DFT results

[LDA] InGa3ScAlN6 (R3) (remark: doubtful: it includes the strain energy of another functional's geometry): energy relative to the composition-weighted average of InGa3Al2N6 and InGa3Sc2N6 in their R3 forms = -0.221 meV atom⁻¹